PtS2Se2Sn (C2/m); HSE06; theoretical bandgap 1.04 eV
AlO4V (C2/m); r²SCAN+rVV10 (remark: doubtful); reciprocal of the direction-averaged inverse hole effective mass 3.169 m_0
Al2BiLaO6 (I4mm); MACE-MPA-0 (machine-learned potential) (remark: doubtful: the cell and its end members may not have kept one structure); alloy formation enthalpy from the P4mm parent compounds BiAlO3 and LaAlO3 26.99 meV per atom
Cu3S4Sb (P-43m), -2.4% uniaxial deformation along [111]; r²SCAN; unit-cell edge length a 5.357 Å; D_calc 4.762 g cm⁻³; average nearest-neighbor distance 2.296 Å; d_min(Cu–first shell) 2.275 Å; longest Cu–neighbour distance in the first coordination sphere 2.286 Å; mean transverse strain ε_trans 0.742 % [lab value: unstrained Cu3S4Sb (famatinite, I-42m): density = 4.687 g/cm³ (299 K, X-ray density)]
GaIn3 (Pm-3m); PET-OMAD-S (machine-learned potential); lowest ω_opt(Γ) (< 0 if imaginary) 49.57 cm^-1
GeS3SeZr (Cmc2_1); PET-OMat-S+D3(BJ) (machine-learned potential); polycrystalline shear modulus in the Voigt-Reuss-Hill approximation 22.48 GPa; aggregate Young's modulus Y (VRH) 54.91 GPa; Hill-averaged Poisson ratio 0.221
CrB-type ScSi, under 2.5 GPa pressure; HSEsol (remark: without LO-TO splitting); ω_max(Γ) 424 cm^-1
AgCa4Mg (P4/mmm); PBEsol; mean density of states in a window of roughly ±0.2 eV centred on EF 0.968 states/eV per atom; polycrystalline shear modulus in the Voigt-Reuss-Hill approximation 13.42 GPa; aggregate Young's modulus Y (VRH) 34.24 GPa; C11 47.36 GPa; C12 12.27 GPa; C13 18.95 GPa
HfMo2Si2C5 (R3m); PBEsol (remark: doubtful: the average over energy may be far from the value at the Fermi level itself, and can even change the other way); mean density of states in a window of roughly ±0.2 eV centred on EF 0.386 states/eV per atom
Br5IRb2Zr (I4mm); r²SCAN (remark: doubtful); electron effective mass m* 1.56 m_0
W2Zr3 (I4/mmm); AM05; mean density of states in a window of roughly ±0.2 eV centred on EF 1.490 states/eV per atom
Cu2Ga2Sn (P-3m1); PET-OMat-S (machine-learned potential); polycrystalline shear modulus in the Voigt-Reuss-Hill approximation 10.62 GPa; aggregate Young's modulus Y (VRH) 30.25 GPa; C11 90.86 GPa; C12 57.18 GPa; C13 55.70 GPa; C33 83.78 GPa
GaInLu2N4 (Amm2); HSE06; average volume per atom 15.1 Å³/atom
Hg2Y (P6/mmm); LDA; lowest ω_opt(Γ) (< 0 if imaginary) 36.75 cm^-1
AuPd2Sn2 (C2/m); r²SCAN; unit-cell edge length a 7.888 Å; lattice constant b 4.552 Å; lattice parameter c 5.507 Å; D_calc 10.87 g cm⁻³; average nearest-neighbor distance 2.744 Å; average distance between Au and its 6 nearest neighbours 2.812 Å
Al5PSb4 (I-4), -2.4% (001) biaxial strain; r²SCAN; unit-cell edge length a 9.306 Å; lattice parameter c 6.170 Å; D_calc 4.058 g cm⁻³; average nearest-neighbor distance 2.510 Å; d_min(Al–first shell) 2.382 Å; longest Al–neighbour distance in the first coordination sphere 2.659 Å
Cs2MgI3Br (Immm); HISS (remark: doubtful: it includes the strain energy of another functional's geometry); alloy formation enthalpy from the I4/mmm parent compounds Cs2MgBr4 and Cs2MgI4 -4.778 meV per atom
Cl5LiSn2 (P1); SevenNet-0 (machine-learned potential); ΔEf -1.27 eV atom⁻¹
BiPtSc (F-43m); r²SCAN; polycrystalline shear modulus in the Voigt-Reuss-Hill approximation 47.35 GPa; aggregate Young's modulus Y (VRH) 124.1 GPa; C11 165.0 GPa; C12 81.28 GPa; C44 51.42 GPa; Hill-averaged Poisson ratio 0.310
As2SSe2 (R-3m); v2-sregTM; electron effective mass m* 0.13 m_0
BaGePRu2 (I4mm); PBEsol+DMFT; maximum dynamically screened moment of a d shell in the paramagnetic state 0.070 μB; max. d-shell μ_inst 1.439 μB; quasiparticle mass renormalization 1.115
Ge5S2Se3 (I4/mmm); PET-MAD-S 1.6 (machine-learned potential); average volume per atom 21.5 Å³/atom
CIrV2 (R3m), -0.5% uniaxial deformation along [11-20]; PBEsol; average volume per atom 11.2 Å³/atom
Ge3Y (Cmcm), +2.4% (010) biaxial strain; r²SCAN; lowest ω_opt(Γ) (< 0 if imaginary) 11.56 cm^-1